| Crystal | Space group | Case | Functional | Remark | Result |
|---|---|---|---|---|---|
| Co | P6_3/mmc, #194 | in shear on (10-10) along [-12-10], other stresses relaxed | RPBE | - | true shear stress (at 1.4% shear strain) 1.19 GPa; true shear stress (at 3.5% shear strain) 2.89 GPa; true shear stress (at 7% shear strain) 5.22 GPa; true shear stress (at 8.8% shear strain) 5.99 GPa; true shear stress (at 10.5% shear strain) 6.39 GPa; true shear stress (at 12.2% shear strain) 6.27 GPa |
| PtAl2 | Fm-3m, #225 | fluorite-type structure, under a constant hydrostatic pressure of 8 GPa, in shear on (001) along [110], other stresses relaxed, stress and strain counted from the hydrostatic state | RPBE | - | true shear stress (at 1.4% shear strain) 0.63 GPa; true shear stress (at 3.5% shear strain) 1.48 GPa; true shear stress (at 7% shear strain) 2.99 GPa |
| InP | F-43m, #216 | ordered alloy with germanium at a site fraction x = 1/8 on the indium sublattice, neutral In7GeP8 cell of symmetry F-43m, in shear on (111) along [11-2], other stresses relaxed | DFT-r2SCAN | - | true shear stress (at 42% shear strain) 3.84 GPa |
| BN | P6_3/mmc, #194 | layered hexagonal structure, in shear on (0001) along [2-1-10], other stresses relaxed | rev-vdW-DF2 | - | true shear stress (at 14% shear strain) 0.32 GPa |
| Be | P63/mmc | in shear on (10-10) along [-12-10], other stresses relaxed | RPBE | - | true shear stress (at 15.7% shear strain) 13.9 GPa; true shear stress (at 17.5% shear strain) 13.6 GPa; true shear stress (at 21% shear strain) 9.00 GPa |
| CdTe | F-43m, #216 | in shear on (001) along [110], other stresses relaxed | DFT-PBEsol | - | true shear stress (at 1.4% shear strain) 0.28 GPa; true shear stress (at 3.5% shear strain) 0.69 GPa; true shear stress (at 7% shear strain) 1.39 GPa; true shear stress (at 10.5% shear strain) 2.03 GPa; true shear stress (at 14% shear strain) 2.65 GPa; true shear stress (at 17.5% shear strain) 3.19 GPa |
| ZrO2 | P2_1/c, #14 | baddeleyite structure, axes a < b < c, β = 99°, in shear on (110) along [00-1], other stresses relaxed | DFT-r2SCAN | - | true shear stress (at 1.4% shear strain) 1.11 GPa; true shear stress (at 3.5% shear strain) 2.73 GPa; true shear stress (at 7% shear strain) 5.30 GPa; true shear stress (at 8.8% shear strain) 6.42 GPa; true shear stress (at 10.5% shear strain) 7.14 GPa; true shear stress (at 11% shear strain) 7.20 GPa |
| ZrN | Fm-3m, #225 | under a constant hydrostatic tension of 2 GPa, in shear on (110) along [1-10], other stresses relaxed, stress and strain counted from the hydrostatic state | DFT-r2SCAN | past the first instability in r2SCAN | true shear stress (at 14% shear strain) 23.9 GPa; true shear stress (at 17.5% shear strain) 25.0 GPa; true shear stress (at 21% shear strain) 24.7 GPa; true shear stress (at 24.5% shear strain) 23.5 GPa |